Relaxed structures from a DFT study of Al on Ga's site next to interstitial O in InGaZnO4 (P2/m)

They can include metastable forms and reference structures, such as a clean host or a free molecule. Learned potentials proposed many of the starting structures, and made any amorphous part.

A periodic cell (AlGa23In24O97Zn24), relaxed in HSE06:
169
Lattice="-6.6269 -7.6318 8.5523 -6.6422 7.5823 -8.6074 -3.3892 -9.5682 -8.6349" pbc="T T T"
O -9.951 -1.951 -14.933
O -8.286 -2.953 -12.858
O -9.901 -0.005 -12.9
O -13.343 -5.798 -12.829
O -6.708 -5.78 -12.808
O -10.001 -5.756 -12.696
O -11.657 -2.883 -12.685
O -8.3 2.832 -12.66
In -9.896 -1.982 -11.867
In -11.674 -4.818 -11.685
In -8.349 -4.83 -11.676
In -8.315 0.909 -11.666
O -11.695 -6.74 -10.704
O -6.706 -3.877 -10.68
O -8.305 -1.035 -10.716
O -8.36 -6.726 -10.566
O -9.99 -3.83 -10.599
Ga -13.338 -9.611 -8.654
Zn -11.664 -6.718 -8.713
Zn -5.048 -6.707 -8.693
Ga -10.04 -3.839 -8.652
Zn -6.709 -3.842 -8.693
Zn -8.41 -1.016 -8.737
Ga -6.727 -9.585 -8.623
Ga -14.987 -6.75 -8.649
Ga -8.373 -6.716 -8.621
Ga -5.055 -1.001 -8.596
Ga -6.698 1.841 -8.591
O -13.372 -7.729 -8.476
O -6.761 -7.701 -8.414
O -8.432 -4.831 -8.441
O -10.145 -1.969 -8.364
O -6.726 3.726 -8.388
O -9.962 -7.651 -8.327
O -11.624 -4.775 -8.344
O -4.991 -4.768 -8.294
O -6.669 -1.904 -8.307
Al -11.755 -1.078 -8.321
O -8.302 0.916 -8.307
O -14.986 -6.755 -6.556
O -13.36 -9.614 -6.521
O -6.751 -9.598 -6.45
O -8.379 -6.734 -6.467
O -3.391 -3.859 -6.453
O -9.952 -9.543 -6.378
O -11.582 -6.686 -6.378
O -10.039 -3.897 -6.444
O -6.632 -3.805 -6.362
O -11.718 -1.059 -6.425
O -5.074 -1.016 -6.438
O -6.716 1.835 -6.439
O -8.356 4.696 -6.433
O -4.966 -6.655 -6.32
O -13.243 -3.885 -6.288
O -8.284 -0.963 -6.321
O -9.922 1.881 -6.325
O -4.921 4.754 -6.341
Ga -14.954 -10.559 -6.25
Ga -8.351 -10.533 -6.19
Ga -9.977 -7.662 -6.164
Ga -3.326 -7.627 -6.201
Ga -5.007 -4.762 -6.185
Zn -11.663 -10.545 -6.119
Zn -5.041 -10.517 -6.084
Zn -13.298 -7.679 -6.106
Zn -6.681 -7.66 -6.077
Ga -11.628 -4.816 -6.134
Zn -8.337 -4.802 -6.06
Ga -6.675 -1.928 -6.141
Ga -8.314 0.913 -6.138
Zn -9.977 -1.971 -6.044
Zn -3.371 -1.927 -6.037
Zn -5.003 0.921 -6.049
Zn -6.646 3.774 -6.047
O -8.382 -10.554 -4.244
O -9.976 -7.671 -4.225
O -11.62 -4.824 -4.191
O -5.007 -4.714 -4.239
O -13.297 -1.965 -4.184
O -6.667 -1.935 -4.192
O -8.308 0.919 -4.189
O -9.999 -13.392 -4.116
O -11.635 -10.533 -4.132
O -13.259 -7.658 -4.13
O -6.624 -7.673 -4.071
O -8.287 -4.803 -4.072
O -9.955 -1.945 -4.067
O -11.598 0.906 -4.068
O -4.969 0.948 -4.061
O -3.326 -1.898 -4.046
In -4.965 -6.595 -3.25
In -6.755 -9.611 -3.15
In -8.366 -12.455 -3.102
In -11.67 -12.449 -3.127
In -13.279 -9.585 -3.129
In -10.013 -9.581 -3.112
In -11.628 -6.723 -3.097
In -8.305 -6.72 -3.065
In -13.286 -3.873 -3.089
In -9.966 -3.865 -3.07
In -6.66 -3.831 -3.061
In -11.622 -1.006 -3.064
In -8.308 -0.986 -3.076
In -5.001 -0.969 -3.06
In -9.951 1.869 -3.07
In -6.643 1.886 -3.068
In -3.324 -3.795 -3.049
In -1.679 -0.954 -3.039
In -3.326 1.892 -3.043
O -11.698 -14.357 -2.115
O -6.737 -11.509 -2.105
O -8.388 -8.649 -2.099
O -4.416 -8.261 -2.077
O -9.983 -5.787 -2.079
O -3.354 -5.692 -2.095
O -11.646 -2.925 -2.077
O -5.022 -2.882 -2.057
O -6.668 -0.031 -2.066
O -8.361 -14.35 -1.983
O -10.015 -11.485 -1.994
O -11.643 -8.626 -1.989
O -13.288 -5.776 -1.98
O -6.614 -5.758 -1.979
O -8.306 -2.895 -1.953
O -9.952 -0.042 -1.956
O -1.668 -2.851 -1.918
O -3.332 -0.008 -1.923
O -5.531 -8.904 -1.481
Ga -10.01 -11.478 -0.052
Zn -6.69 -11.45 -0.117
Zn -8.332 -8.636 -0.113
Zn -9.968 -5.78 -0.094
Zn -3.388 -5.787 -0.118
Zn -11.624 -2.924 -0.096
Zn -4.989 -2.9 -0.073
Zn -6.636 -0.02 -0.082
Ga -6.649 -5.801 -0.036
Ga -8.307 -2.919 -0.012
Ga -1.697 -2.887 0.02
O -8.401 -12.447 0.133
O -10.065 -9.599 0.158
O -11.704 -6.752 0.164
O -5.079 -6.823 0.248
O -6.702 -3.912 0.181
O -8.343 -1.032 0.183
O -1.73 -0.994 0.23
O -9.964 -15.262 0.265
O -8.256 -6.704 0.276
O -9.909 -3.837 0.281
O -3.287 -3.832 0.313
O -11.56 -0.968 0.281
O -4.931 -0.95 0.316
O -6.699 -9.571 0.49
O -8.335 -2.918 2.138
O -6.702 -5.778 2.166
O -9.904 -5.725 2.236
O -8.299 -8.558 2.328
O -4.92 -2.849 2.256
Ga -9.935 -3.844 2.437
Zn -8.324 -12.422 2.519
Ga -6.707 -9.58 2.503
Ga -8.297 -6.691 2.467
Zn -6.634 -3.845 2.53
Ga -3.308 -3.822 2.469
Zn -4.995 -6.676 2.564
O -8.303 -6.678 4.413
In -6.634 -5.735 5.525
O -6.659 -7.647 6.527
Zn -6.636 -7.64 8.502

A periodic cell (AlGa23In24O97Zn24, charge -1, net moment 1 μB), relaxed in HSE06:
169
Lattice="-6.6269 -7.6318 8.5523 -6.6422 7.5823 -8.6074 -3.3892 -9.5682 -8.6349" pbc="T T T"
O -9.968 -1.932 -14.948
Ga -8.36 -2.885 -14.733
O -13.336 -5.798 -12.835
O -6.721 -5.745 -12.786
O -8.366 -2.905 -12.793
O -10.001 -0.075 -12.805
O -10.003 -5.763 -12.7
O -11.649 -2.917 -12.694
O -8.285 2.819 -12.676
In -11.679 -4.837 -11.692
In -8.364 -4.815 -11.676
In -10.021 -1.969 -11.66
In -6.697 -1.955 -11.654
In -8.325 0.9 -11.679
O -11.704 -6.764 -10.721
O -6.712 -3.88 -10.679
O -8.383 -1.014 -10.674
O -8.379 -6.729 -10.572
O -10.016 -3.88 -10.567
Ga -13.354 -9.604 -8.654
Zn -11.665 -6.739 -8.733
Zn -5.056 -6.736 -8.678
Zn -6.703 -3.88 -8.697
Zn -8.367 -1.013 -8.688
Ga -8.381 -6.745 -8.613
Ga -10.016 -3.896 -8.617
Ga -5.061 -1.031 -8.575
Ga -6.673 1.846 -8.59
O -6.769 -7.721 -8.455
O -13.386 -7.722 -8.444
O -8.413 -4.869 -8.445
O -10.081 -2.019 -8.432
O -6.716 3.736 -8.403
O -9.976 -7.656 -8.342
O -11.625 -4.803 -8.328
O -5.002 -4.809 -8.275
O -6.683 -1.954 -8.327
O -8.28 0.927 -8.287
O -13.379 -9.618 -6.497
O -15.032 -6.757 -6.497
O -8.387 -6.761 -6.475
O -10.011 -3.922 -6.455
O -3.387 -3.841 -6.469
O -5.149 -1.05 -6.46
O -6.741 -9.586 -6.44
O -9.939 -9.543 -6.369
O -11.58 -6.716 -6.353
O -13.196 -3.84 -6.358
O -11.651 -1.093 -6.433
O -6.699 1.842 -6.433
O -8.348 4.695 -6.438
O -4.976 -6.684 -6.33
O -6.639 -3.844 -6.32
O -8.29 -0.966 -6.349
O -9.929 1.888 -6.335
O -4.942 4.814 -6.32
Ga -8.333 -10.531 -6.168
Ga -4.987 -4.778 -6.166
Ga -8.303 0.92 -6.152
Zn -11.658 -10.511 -6.093
Zn -5.039 -10.518 -6.082
Zn -13.319 -7.678 -6.108
Ga -9.97 -7.676 -6.086
Ga -3.357 -7.64 -6.143
Ga -11.614 -4.841 -6.147
Ga -6.703 -1.962 -6.142
Zn -3.365 -1.899 -6.066
Zn -4.942 0.904 -6.105
Zn -6.641 3.776 -6.052
Zn -6.699 -7.663 -5.999
Zn -8.328 -4.854 -5.988
Zn -9.957 -1.985 -6.046
O -9.991 -13.427 -4.164
O -8.355 -10.549 -4.232
O -9.972 -7.687 -4.169
O -11.624 -4.839 -4.221
O -4.952 -4.773 -4.241
O -13.089 -2.082 -4.218
O -6.665 -1.935 -4.197
O -8.304 0.907 -4.205
O -11.646 -10.517 -4.111
O -13.3 -7.675 -4.127
O -9.905 -1.96 -4.065
O -3.337 -1.923 -4.082
O -11.614 0.912 -4.114
O -4.945 0.947 -4.09
O -6.686 -7.62 -4.02
O -8.286 -4.844 -4.01
In -11.67 -12.456 -3.159
In -8.351 -12.446 -3.138
In -10.014 -9.592 -3.066
In -6.692 -9.572 -3.114
In -11.638 -6.739 -3.115
In -4.979 -6.691 -3.119
In -13.252 -3.897 -3.075
In -9.958 -3.868 -3.059
In -6.618 -3.824 -3.125
In -3.322 -3.828 -3.073
In -11.589 -1.017 -3.085
In -8.287 -0.992 -3.059
In -4.971 -0.963 -3.079
In -9.956 1.859 -3.113
In -6.634 1.876 -3.099
In -3.342 1.903 -2.995
In -8.286 -6.683 -2.781
O -11.689 -14.345 -2.108
O -6.709 -11.484 -2.085
O -8.353 -8.727 -2.082
O -10.095 -5.743 -2.073
O -3.339 -5.749 -2.076
O -11.616 -2.925 -2.061
O -4.988 -2.872 -2.079
O -6.644 -0.029 -2.077
O -8.343 -14.348 -1.998
O -10.007 -11.568 -2.038
O -11.692 -8.618 -1.993
O -13.305 -5.786 -1.98
O -6.443 -5.633 -2.003
O -8.264 -2.889 -1.952
O -1.651 -2.85 -1.967
O -9.951 -0.027 -1.968
O -3.299 -0.035 -1.957
O -5.042 -8.612 -1.931
O -8.203 -6.578 -0.381
Ga -8.356 -14.342 -0.051
Ga -10.029 -11.539 -0.088
Zn -6.691 -11.433 -0.098
Zn -8.406 -8.579 -0.103
Ga -6.629 -5.723 -0.062
Zn -3.336 -5.741 -0.095
Zn -11.616 -2.891 -0.093
Zn -4.972 -2.869 -0.102
Zn -6.626 -0.011 -0.084
O -10.142 -9.713 -0.024
Ga -5.055 -8.622 0.008
Zn -9.956 -5.751 -0.043
Ga -8.302 -2.88 -0.023
Ga -1.676 -2.87 -0.023
Ga -3.326 -0.025 -0.028
O -8.393 -12.466 0.148
O -9.957 -15.27 0.235
O -11.702 -6.763 0.176
O -5.042 -6.738 0.235
O -6.681 -3.844 0.229
O -8.347 -0.994 0.173
O -1.719 -0.993 0.225
O -9.901 -3.774 0.269
O -3.268 -3.799 0.286
O -11.572 -0.939 0.265
O -4.919 -0.938 0.313
O -6.685 -9.494 0.439
O -9.325 -7.907 1.547
O -6.817 -5.844 2.039
O -9.917 -5.573 2.219
O -8.33 -2.868 2.157
O -4.91 -2.849 2.26
Zn -8.311 -12.385 2.501
Al -6.487 -9.631 2.476
Zn -5.039 -6.712 2.502
Zn -6.648 -3.869 2.484
Ga -9.945 -3.751 2.454
Ga -3.3 -3.814 2.458
Ga -8.385 -6.696 2.586
O -7.921 -8.685 2.851
O -8.339 -6.617 4.454
In -8.248 -8.631 5.342
In -6.626 -5.729 5.545
O -6.668 -7.677 6.466
Zn -6.64 -7.637 8.456

A periodic cell (AlGa23In24O97Zn24, charge -2), relaxed in HSE06:
169
Lattice="-6.6269 -7.6318 8.5523 -6.6422 7.5823 -8.6074 -3.3892 -9.5682 -8.6349" pbc="T T T"
O -9.966 -1.947 -14.95
Ga -8.357 -2.9 -14.706
O -13.34 -5.797 -12.824
O -8.365 -2.896 -12.769
O -9.98 -0.079 -12.812
O -10 -5.752 -12.671
O -6.724 -5.608 -12.72
O -11.647 -2.911 -12.675
O -8.272 2.827 -12.678
In -11.682 -4.839 -11.684
In -8.317 0.905 -11.687
In -8.367 -4.799 -11.607
In -10.014 -1.961 -11.647
In -6.684 -1.948 -11.614
O -11.713 -6.769 -10.71
O -8.372 -1.001 -10.656
O -8.353 -6.748 -10.587
O -6.708 -3.841 -10.616
O -10.024 -3.869 -10.546
Ga -14.995 -6.773 -8.664
Zn -5.062 -6.751 -8.72
Zn -11.664 -6.744 -8.723
Zn -8.349 -1.006 -8.667
Ga -13.355 -9.622 -8.638
Ga -8.371 -6.754 -8.638
Ga -10.013 -3.893 -8.597
Zn -6.695 -3.862 -8.642
Ga -6.731 1.863 -8.586
O -8.412 -4.877 -8.45
Ga -5.015 -0.991 -8.52
O -13.385 -7.738 -8.437
O -6.764 -7.725 -8.416
O -10.066 -2.016 -8.423
O -6.735 3.745 -8.395
O -9.968 -7.664 -8.345
O -11.615 -4.808 -8.319
O -4.993 -4.83 -8.278
O -6.655 -1.928 -8.285
O -8.319 0.935 -8.267
O -13.379 -9.628 -6.48
O -15.024 -6.776 -6.49
O -8.389 -6.756 -6.464
O -3.373 -3.858 -6.473
O -11.636 -1.066 -6.451
O -6.749 -9.592 -6.397
O -9.941 -9.548 -6.368
O -11.579 -6.718 -6.354
O -13.212 -3.873 -6.38
O -10.007 -3.917 -6.441
O -5.101 -1.056 -6.423
O -6.716 1.85 -6.401
O -8.355 4.7 -6.422
O -4.975 -6.692 -6.307
O -6.636 -3.844 -6.331
O -8.282 -0.962 -6.331
O -9.949 1.892 -6.295
O -4.938 4.799 -6.314
Ga -8.333 -10.543 -6.157
Ga -3.357 -7.647 -6.153
Ga -4.974 -4.782 -6.172
Zn -4.885 0.928 -6.161
Zn -11.655 -10.519 -6.069
Zn -5.052 -10.515 -6.063
Zn -13.313 -7.688 -6.097
Ga -9.967 -7.677 -6.085
Ga -11.614 -4.84 -6.14
Ga -6.678 -1.95 -6.14
Ga -8.316 0.927 -6.128
Zn -6.702 -7.669 -6.001
Zn -8.323 -4.856 -5.974
Zn -9.957 -1.973 -6.029
Zn -6.649 3.771 -6.02
O -4.935 -4.754 -4.263
O -10 -13.428 -4.158
O -8.36 -10.565 -4.223
O -9.978 -7.684 -4.173
O -11.631 -4.83 -4.213
O -6.683 -1.941 -4.192
O -8.319 0.897 -4.181
O -11.645 -10.51 -4.089
O -13.283 -7.683 -4.112
O -13.141 -2.058 -4.129
O -3.331 -1.917 -4.108
O -11.623 0.895 -4.114
O -5.007 0.926 -4.095
O -6.682 -7.615 -4.006
O -8.277 -4.847 -3.993
O -9.922 -1.968 -4.044
In -3.331 1.92 -3.203
In -8.358 -12.452 -3.128
In -11.664 -12.439 -3.099
In -10.006 -9.589 -3.072
In -6.692 -9.571 -3.08
In -11.638 -6.743 -3.093
In -4.952 -6.677 -3.147
In -6.604 -3.806 -3.122
In -3.32 -3.81 -3.098
In -4.967 -0.957 -3.099
In -9.966 1.854 -3.117
In -6.639 1.871 -3.078
In -13.257 -3.893 -3.036
In -9.959 -3.884 -3.04
In -11.597 -1.022 -3.035
In -8.297 -1.003 -3.034
In -8.261 -6.69 -2.787
O -11.714 -14.377 -2.146
O -6.708 -11.501 -2.083
O -8.37 -8.762 -2.079
O -10.107 -5.759 -2.065
O -3.312 -5.732 -2.092
O -4.974 -2.84 -2.076
O -6.656 -0.046 -2.06
O -8.354 -14.363 -2
O -10.005 -11.559 -2.003
O -11.657 -8.624 -1.953
O -13.327 -5.779 -1.983
O -6.294 -5.546 -2.017
O -11.6 -2.943 -2.015
O -9.957 -0.03 -1.952
O -3.3 0.001 -1.99
O -5.012 -8.588 -1.941
O -8.287 -2.911 -1.915
O -1.671 -2.851 -1.945
O -8.062 -6.578 -0.622
Zn -6.687 -11.427 -0.091
Zn -8.406 -8.501 -0.058
Zn -9.905 -5.91 -0.055
Ga -6.578 -5.711 -0.098
Zn -3.344 -5.727 -0.118
Zn -4.975 -2.861 -0.101
Zn -6.634 -0.029 -0.072
Ga -3.33 -0.012 -0.077
Ga -10.011 -11.542 -0.048
Ga -5.043 -8.615 0.003
Zn -11.582 -2.954 -0.041
Ga -8.321 -2.929 0.021
Ga -1.69 -2.859 -0.007
O -8.38 -12.487 0.141
O -10.1 -9.713 0.105
O -9.962 -15.272 0.248
O -11.814 -6.741 0.169
O -8.36 -1.026 0.182
O -1.738 -0.982 0.229
O -6.674 -9.483 0.323
O -5.016 -6.726 0.253
O -6.669 -3.848 0.257
O -3.277 -3.797 0.306
O -11.561 -0.976 0.276
O -4.907 -0.93 0.317
O -9.883 -3.922 0.363
O -9.531 -7.419 1.209
O -6.934 -5.916 2.011
O -8.328 -2.865 2.161
O -4.929 -2.862 2.27
Zn -9.893 -9.459 2.385
Zn -8.317 -12.405 2.507
Ga -6.553 -9.594 2.52
Al -8.469 -6.806 2.53
Zn -5.095 -6.69 2.495
Zn -6.678 -3.936 2.488
Ga -9.931 -3.758 2.509
Ga -3.312 -3.815 2.466
O -8.072 -8.639 2.666
O -9.873 -5.555 2.692
O -8.28 -6.697 4.39
In -8.266 -8.624 5.367
In -6.644 -5.752 5.519
O -6.663 -7.669 6.507
Zn -6.63 -7.653 8.486
